Calculated properties

Compound & Space group & Case & Theory & Remark & Energy change of the overall reaction per etched atom [eV] \\
\hline
amorphous HfF$_4$ & - & reaction Hf* + 4 F* + HCl(g) → Hf vacancy + HfF3Cl(g) + HF(g) at a top Hf atom (originally bonded to 6 F), surface area of 1.39 nm² per cell & RPBE//r2SCAN+rVV10 & r2SCAN+rVV10 missed its lab check on which materials etch; one site of one small amorphous model & 0.92 \\
Rh(111) with an adatom & - & reaction Rh* + 2 HCl(g) + 2 CO(g) → RhCl2(CO)2(g) + H2(g) at the added Rh atom (originally bonded to 3 Rh), 1.55 nm² cell & r2SCAN+rVV10 & not checked against measurements; r2SCAN+rVV10's magnetism here may be an artefact & -2.09 \\
β-ZrF4(100) with one added ZrF4 unit & - & reaction Zr* + 4 F* + Ga(NMe2)3(g) → ZrF3(NMe2)(g) + GaF(NMe2)2(g) at the added Zr atom (originally bonded to 6 F), 1.54 nm² cell & rev-vdW-DF2//r2SCAN+rVV10 & r2SCAN+rVV10 missed its lab check on which materials etch & 1.73 \\
(0001) surface of fluorinated α-Al$_2$O$_3$, 10.2 F atoms/nm² & - & reaction Al* + 3 F* + 2 Al(CH3)3(g) → Al vacancy + 3 AlF(CH3)2(g) at a top Al atom (originally bonded to 3 F and 3 O), on a reconstructed surface, cell area 1.37 nm² & HSE06-D3(BJ)//r2SCAN+rVV10 & r2SCAN+rVV10 missed its lab check on which materials etch; the starting site has a lower form; the surface has many rebuilt forms, and lower ones may exist & 4.00 \\
chlorinated m-HfO$_2$($\bar{1}$11), Cl areal density 9.2 × 10¹⁴ cm⁻² & - & reaction Hf* + 4 Cl* + 4 HCOOH(g) → Hf vacancy + Hf(HCOO)4(g) + 4 HCl(g) at a top Hf atom (originally bonded to 4 O and 3 Cl), surface area of 1.31 nm² per cell & HSE06-D3(BJ)//r2SCAN+rVV10 & r2SCAN+rVV10 missed its lab check on which materials etch; includes the strain of a crowded layer; may include a rearrangement of the surface & 2.12 \\
fluorinated (111)-oriented slab of bixbyite In$_2$O$_3$ with 3.4 × 10¹⁴ fluorine atoms per cm² & - & reaction In* + 3 F* + SiI4(g) → In vacancy + InF2I(g) + SiFI3(g) at a top In atom (originally bonded to 3 O and 3 F), surface area of 1.78 nm² per cell & rev-vdW-DF2//r2SCAN+rVV10 & r2SCAN+rVV10 missed its lab check on which materials etch & 4.02 \\
CaF$_2$ (111) & - & reaction Ca* + 2 F* + 2 SiCl4(g) → Ca vacancy + CaCl2(g) + 2 SiFCl3(g) at a top Ca atom (originally bonded to 7 F), surface area of 1.52 nm² per cell & r2SCAN+rVV10 & this method missed its lab check on which materials etch & 5.01 \\
GaF$_3$(s) & R-3c & etch reaction GaF3(s) + PMe3(g) → GaF3(PMe3)(g) & rev-vdW-DF2//r2SCAN+rVV10 & only r2SCAN+rVV10 has a lab check's verdict & 0.57 \\
CuCl$_2$(s) & C2/m & etch reaction CuCl2(s) + PMe3(g) → CuCl2(PMe3)(g) & rev-vdW-DF2//r2SCAN+rVV10 & only r2SCAN+rVV10 has a lab check's verdict & -0.12 \\
Ir(111) with one atom added on the surface & - & reaction Ir* + 2 Hacac(g) → Ir(acac)2(g) + H2(g) at the added Ir atom (originally bonded to 3 Ir), surface area of 1.59 nm² per cell & RPBE//r2SCAN+rVV10 & not checked against measurements; its electronic state is in doubt & 0.81 \\
rutile SnO$_2$(110) fluorinated to a coverage of 9.3 F atoms/nm² & - & reaction Sn* + 4 F* + 2 H2(g) → Sn vacancy + SnH2F2(g) + 2 HF(g) at a top Sn atom (originally bonded to 5 O and 1 F), surface area of 1.29 nm² per cell & rev-vdW-DF2//r2SCAN+rVV10 & r2SCAN+rVV10 missed its lab check on which materials etch; sensitive to the slab's thickness & 5.13 \\
fluorinated wz-ZnO(10$\bar{1}$0), 11.9 F nm⁻² & - & reaction Zn* + 2 F* + Ga(NMe2)3(g) → Zn vacancy + ZnF(NMe2)(g) + GaF(NMe2)2(g) at a top Zn atom (originally bonded to 4 F and 1 O), surface area of 1.34 nm² per cell & rev-vdW-DF2//r2SCAN+rVV10 & r2SCAN+rVV10 missed its lab check on which materials etch; the surface is metastable, as it has a lower form & 2.04 \\
HfF$_4$(100) with one added HfF$_4$ unit & - & reaction Hf* + 4 F* + 3 Hacac(g) → HfF(acac)3(g) + 3 HF(g) at the added Hf atom (originally bonded to 6 F), surface area of 1.52 nm² per cell & ωB97M-V//r2SCAN+rVV10 & r2SCAN+rVV10 missed its lab check on which materials etch & 1.60 \\
α-AlF$_3$(11$\bar{2}$0) & - & reaction Al* + 3 F* + 3 Sn(acac)2(g) → Al vacancy + Al(acac)3(g) + 3 SnF(acac)(g) at a top Al atom (originally bonded to 5 F), surface area of 1.39 nm² per cell & r2SCAN+rVV10 & this method missed its lab check on which materials etch & 2.38 \\
bare (010) surface of β-Ga$_2$O$_3$ & - & reaction Ga* + 3 CF3COOH(g) → Ga vacancy holding 3 H + Ga(CF3COO)3(g) at a top Ga atom (originally bonded to 3 O), surface area of 1.37 nm² per cell & RPBE//r2SCAN+rVV10 & r2SCAN+rVV10 missed its lab check on which materials etch; the surface is metastable, as it has a lower form & -2.81 \\
exposed (100) plane of delta-phase ZnCl$_2$ & - & reaction Zn* + 2 Cl* + Hacac(g) → Zn vacancy + ZnCl(acac)(g) + HCl(g) at a top Zn atom (originally bonded to 4 Cl), surface area of 1.82 nm² per cell & rev-vdW-DF2//r2SCAN+rVV10 & r2SCAN+rVV10 missed its lab check on which materials etch & 2.40 \\